DFT results

When C6H8Al2O4 (P-1) (+2% uniaxial strain along [001]) is calculated with rMS-RPBEl (remark: doubtful), the reciprocal of the direction-averaged inverse hole effective mass is 1.293 m_e. When C4H6S2 (Fdd2) is calculated with TM (remark: doubtful), the reciprocal of the direction-averaged inverse hole effective mass is 5.194 m_e.